First-principles data

Crystal; Space group; Functional; Remark; Result
orthorhombic NbCr₅Mo₆; Immm; PET-OMat-S (machine-learned potential); -; "G_VRH 96.85 GPa; Hill-averaged Young's modulus 254.7 GPa; Poisson's ratio (Voigt–Reuss–Hill average) 0.315; longitudinal wave speed c_L in a polycrystal 6.311 km/s; polycrystalline transverse sound velocity 3.281 km/s; Θ_D (elastic) 450.5 K"
cubic LiZrPdAl; P4̄3m; PET-OMat-S (machine-learned potential); -; "G_VRH 46.45 GPa; Hill-averaged Young's modulus 119.6 GPa; largest normal-mode wavenumber at the simulation cell's Brillouin-zone center 454.4 cm^-1; energy relative to the ordered F4̄3m structure 130.4 meV/atom; Poisson's ratio (Voigt–Reuss–Hill average) 0.287; longitudinal wave speed c_L in a polycrystal 5.130 km/s"
tetragonal V₅NiSi₂; P4̄m2; PET-OMat-S (machine-learned potential); -; "G_VRH 72.95 GPa; Hill-averaged Young's modulus 192.7 GPa; second-order elastic constant C11 267.9 GPa; second-order elastic constant C12 147.9 GPa; second-order elastic constant C13 109.5 GPa; second-order elastic constant C33 349.7 GPa"
monoclinic In₂Al₂P₃Sb; Cm; MACE-MPA-0+D3(BJ) (machine-learned potential); -; "G_VRH 30.23 GPa; Hill-averaged Young's modulus 80.24 GPa; Poisson's ratio (Voigt–Reuss–Hill average) 0.327; theoretical Vickers hardness (H_v, empirical model) 4.565 GPa; longitudinal wave speed c_L in a polycrystal 5.277 km/s; polycrystalline transverse sound velocity 2.674 km/s"
monoclinic ordered GeS₁.₅Se₀.₅; Pm; rev-vdW-DF2; -; "G_VRH 22.95 GPa; Hill-averaged Young's modulus 57.47 GPa; Poisson's ratio (Voigt–Reuss–Hill average) 0.252"
Ca2Pt2In; Immm; PET-OMat-S (machine-learned potential); -; "G_VRH 29.01 GPa; Hill-averaged Young's modulus 77.04 GPa; Poisson's ratio (Voigt–Reuss–Hill average) 0.328; longitudinal wave speed c_L in a polycrystal 3.673 km/s; polycrystalline transverse sound velocity 1.858 km/s; Θ_D (elastic) 217.7 K"
monoclinic Ag₂In₂S₃Te; C2; PBEsol; -; "G_VRH 15.36 GPa; Hill-averaged Young's modulus 42.22 GPa; Poisson's ratio (Voigt–Reuss–Hill average) 0.375; longitudinal wave speed c_L in a polycrystal 3.776 km/s; polycrystalline transverse sound velocity 1.690 km/s"
hexagonal YPdP; P6̄m2; PET-OMat-S (machine-learned potential); -; "G_VRH 49.97 GPa; Hill-averaged Young's modulus 130.9 GPa; second-order elastic constant C11 215.8 GPa; second-order elastic constant C12 127.8 GPa; second-order elastic constant C13 59.80 GPa; second-order elastic constant C33 150.1 GPa"
tetragonal AgCu₂PTe₄; I4̄2m; PBEsol; -; "G_VRH 20.30 GPa; Hill-averaged Young's modulus 54.59 GPa; second-order elastic constant C11 77.48 GPa; second-order elastic constant C12 51.67 GPa; second-order elastic constant C13 49.99 GPa; second-order elastic constant C33 69.78 GPa"
rhombohedral Ca₄N₂HBr; R3̄m; SevenNet-l3i5 (machine-learned potential); -; "G_VRH 34.25 GPa; Hill-averaged Young's modulus 85.01 GPa; second-order elastic constant C11 115.2 GPa; second-order elastic constant C12 36.30 GPa; second-order elastic constant C13 27.46 GPa; second-order elastic constant C33 86.24 GPa"
TiWNi2Si4; P2/m; PET-OMat-S (machine-learned potential); -; "G_VRH 74.07 GPa; Hill-averaged Young's modulus 192.4 GPa; Poisson's ratio (Voigt–Reuss–Hill average) 0.299; longitudinal wave speed c_L in a polycrystal 6.001 km/s; polycrystalline transverse sound velocity 3.215 km/s; Θ_D (elastic) 450.4 K"
trigonal VTa₂TiN₄; P3m1; MACE-MPA-0 (machine-learned potential); -; "G_VRH 147.8 GPa; Hill-averaged Young's modulus 386.1 GPa; second-order elastic constant C11 570.1 GPa; second-order elastic constant C12 208.8 GPa; second-order elastic constant C13 207.8 GPa; second-order elastic constant C33 607.9 GPa"
V2CrMn3; R-3m; PET-OMat-S (machine-learned potential); -; "G_VRH 61.23 GPa; Hill-averaged Young's modulus 167.6 GPa; second-order elastic constant C11 298.4 GPa; second-order elastic constant C12 173.1 GPa; second-order elastic constant C13 163.5 GPa; second-order elastic constant C33 316.2 GPa"
tetragonal Pb₂CaNBi; P4/mmm; PET-OMat-S (machine-learned potential); -; "G_VRH 18.38 GPa; Hill-averaged Young's modulus 49.31 GPa; second-order elastic constant C11 70.14 GPa; second-order elastic constant C12 40.15 GPa; second-order elastic constant C13 37.17 GPa; second-order elastic constant C33 101.0 GPa"
monoclinic K₄Ge₄As₂SbP; Cm; PET-OMat-S (machine-learned potential); -; "G_VRH 17.35 GPa; Hill-averaged Young's modulus 43.19 GPa; Poisson's ratio (Voigt–Reuss–Hill average) 0.245; longitudinal wave speed c_L in a polycrystal 3.791 km/s; polycrystalline transverse sound velocity 2.203 km/s; Θ_D (elastic) 236.8 K"
triclinic La₄Ta₂O₁₁; P1̄; SevenNet-l3i5 (machine-learned potential); -; "G_VRH 58.67 GPa; Hill-averaged Young's modulus 152.9 GPa; Poisson's ratio (Voigt–Reuss–Hill average) 0.303; longitudinal wave speed c_L in a polycrystal 5.352 km/s; polycrystalline transverse sound velocity 2.846 km/s; Θ_D (elastic) 386.1 K"
monoclinic Hg₂Tl₄SeO; P2/m; PBEsol; -; "G_VRH 6.63 GPa; Hill-averaged Young's modulus 18.00 GPa; Poisson's ratio (Voigt–Reuss–Hill average) 0.357; longitudinal wave speed c_L in a polycrystal 1.723 km/s; polycrystalline transverse sound velocity 0.813 km/s; Θ_D (elastic) 90.61 K"
CrMo7; P4/mmm; PET-OMat-S (machine-learned potential); -; "G_VRH 107.6 GPa; Hill-averaged Young's modulus 281.2 GPa; second-order elastic constant C11 379.7 GPa; second-order elastic constant C12 195.1 GPa; second-order elastic constant C13 151.3 GPa; second-order elastic constant C33 426.3 GPa"
rhombohedral CaLa₂ZrO₆; R3; MACE-MPA-0+D3(BJ) (machine-learned potential); -; "G_VRH 52.49 GPa; Hill-averaged Young's modulus 135.9 GPa; second-order elastic constant C11 220.8 GPa; second-order elastic constant C12 109.8 GPa; second-order elastic constant C13 64.69 GPa; second-order elastic constant C33 129.0 GPa"
orthorhombic Ti₃Se; Cmcm; MACE-MPA-0 (machine-learned potential); -; "G_VRH 51.89 GPa; Hill-averaged Young's modulus 138.4 GPa; Poisson's ratio (Voigt–Reuss–Hill average) 0.334; longitudinal wave speed c_L in a polycrystal 6.083 km/s; polycrystalline transverse sound velocity 3.036 km/s; Θ_D (elastic) 399.0 K"
trigonal ScBi₃Sb₂Se₉; P3m1; MACE-MPA-0+D3(BJ) (machine-learned potential); -; "G_VRH 17.16 GPa; Hill-averaged Young's modulus 44.74 GPa; second-order elastic constant C11 72.43 GPa; second-order elastic constant C12 27.84 GPa; second-order elastic constant C13 25.29 GPa; second-order elastic constant C33 47.89 GPa"
cubic MgMnIrPt; F4̄3m; MACE-MPA-0 (machine-learned potential); not the ground state; "G_VRH 47.09 GPa; Hill-averaged Young's modulus 129.2 GPa; second-order elastic constant C11 182.4 GPa; second-order elastic constant C12 162.0 GPa; second-order elastic constant C44 112.7 GPa; Poisson's ratio (Voigt–Reuss–Hill average) 0.372"
MnMoP2; P63/mmc; r²SCAN; doubtful; "G_VRH 111.3 GPa; Hill-averaged Young's modulus 267.6 GPa; second-order elastic constant C11 247.1 GPa; second-order elastic constant C12 57.71 GPa; second-order elastic constant C13 119.0 GPa; second-order elastic constant C33 291.1 GPa"
monoclinic sodium hydrogen selenide (NaHSe); P2₁/m; PBEsol; -; "G_VRH 7.20 GPa; Hill-averaged Young's modulus 19.30 GPa; Poisson's ratio (Voigt–Reuss–Hill average) 0.340; longitudinal wave speed c_L in a polycrystal 3.127 km/s; polycrystalline transverse sound velocity 1.541 km/s"
rhombohedral Zr₅In₂N₃; R3̄m; PET-OMat-S (machine-learned potential); -; "G_VRH 76.80 GPa; Hill-averaged Young's modulus 193.9 GPa; second-order elastic constant C11 239.4 GPa; second-order elastic constant C12 87.20 GPa; second-order elastic constant C13 87.87 GPa; second-order elastic constant C33 221.5 GPa"
monoclinic CoPdAu₂Sn₄; C2/m; SevenNet-l3i5 (machine-learned potential); -; "G_VRH 19.92 GPa; Hill-averaged Young's modulus 55.63 GPa; Poisson's ratio (Voigt–Reuss–Hill average) 0.397; longitudinal wave speed c_L in a polycrystal 3.380 km/s; polycrystalline transverse sound velocity 1.399 km/s; Θ_D (elastic) 170.6 K"
tetragonal TaNbCo₂Al₄; P4̄m2; PET-OMat-S (machine-learned potential); -; "G_VRH 42.48 GPa; Hill-averaged Young's modulus 114.6 GPa; second-order elastic constant C11 177.9 GPa; second-order elastic constant C12 142.1 GPa; second-order elastic constant C13 101.7 GPa; second-order elastic constant C33 133.8 GPa"
hexagonal Co₂B₃; P6₃/mmc; PET-OMat-S (machine-learned potential); -; "G_VRH 131.9 GPa; Hill-averaged Young's modulus 338.7 GPa; second-order elastic constant C11 353.5 GPa; second-order elastic constant C12 200.2 GPa; second-order elastic constant C13 186.0 GPa; second-order elastic constant C33 521.6 GPa"
orthorhombic InAl₃AsSb₃; Pmm2; SOGGA11; -; "G_VRH 18.29 GPa; Hill-averaged Young's modulus 49.45 GPa; Poisson's ratio (Voigt–Reuss–Hill average) 0.352; theoretical Vickers hardness (H_v, empirical model) 2.761 GPa; longitudinal wave speed c_L in a polycrystal 4.197 km/s"
Y4Co3Pt; P4/mmm; MACE-MPA-0 (machine-learned potential); -; "G_VRH 42.54 GPa; Hill-averaged Young's modulus 110.9 GPa; second-order elastic constant C11 147.4 GPa; second-order elastic constant C12 70.56 GPa; second-order elastic constant C13 63.06 GPa; second-order elastic constant C33 160.1 GPa"
triclinic Cu₂Sc₂Se₂TeS; P1; PET-OMAD-S (machine-learned potential); -; "G_VRH 30.42 GPa; Hill-averaged Young's modulus 79.23 GPa; Poisson's ratio (Voigt–Reuss–Hill average) 0.302; longitudinal wave speed c_L in a polycrystal 4.418 km/s; polycrystalline transverse sound velocity 2.351 km/s; Θ_D (elastic) 287.3 K"
ScTaCo; P4/nbm; MACE-MPA-0 (machine-learned potential); -; "G_VRH 37.04 GPa; Hill-averaged Young's modulus 101.3 GPa; second-order elastic constant C11 196.2 GPa; second-order elastic constant C12 116.1 GPa; second-order elastic constant C13 94.21 GPa; second-order elastic constant C33 162.6 GPa"